First-principles data

formula, space group, functional, remark, result
BaCa2S8Sr, No. 3, GGA-PBEsol, -, directionally averaged hole effective mass (harmonic mean) 0.619 m_0; shear modulus (VRH average) 17.20 GPa; VRH-averaged elastic modulus E 45.73 GPa; maximum zone-centre phonon frequency ω_max of the modelled cell 449.0 cm⁻¹; enthalpy of mixing ΔH_mix from the P2/c end members SrCaS4 and BaCaS4 3.391 meV/atom; isotropic Poisson ratio (VRH) 0.330
YAlN2, P3m1, SCAN, -, directionally averaged hole effective mass (harmonic mean) 1.803 m_0
H2HfSe, No. 160, vdW-DF-cx, doubtful, directionally averaged hole effective mass (harmonic mean) 0.062 m_0
lithium thioindate, No. 31, rev-vdW-DF2, doubtful, directionally averaged hole effective mass (harmonic mean) 1.247 m_0
BrCl2Na, No. 194, LDA, -, directionally averaged hole effective mass (harmonic mean) 1.936 m_0
Cd2HgTe4Zn, No. 38, TASK, -, directionally averaged hole effective mass (harmonic mean) 0.227 m_0
CaO6TeZr, No. 149, TPSS, doubtful, directionally averaged hole effective mass (harmonic mean) 5.667 m_0
BaN2Sn, No. 122, GGA-PBEsol, -, directionally averaged hole effective mass (harmonic mean) 1.235 m_0; shear modulus (VRH average) 32.25 GPa; VRH-averaged elastic modulus E 86.07 GPa; c11 196.2 GPa; c12 67.53 GPa; c13 65.09 GPa
O8Si3W, No. 71, HSE12, doubtful, directionally averaged hole effective mass (harmonic mean) 2.152 m_0
CdN2Zr, No. 166, r2SCAN+SOC, doubtful, directionally averaged hole effective mass (harmonic mean) 0.616 m_0
BeCd2MgSe4, No. 6, HLE17, -, directionally averaged hole effective mass (harmonic mean) 0.550 m_0
SeSn3SrTe3, No. 38, LAK, -, directionally averaged hole effective mass (harmonic mean) 0.053 m_0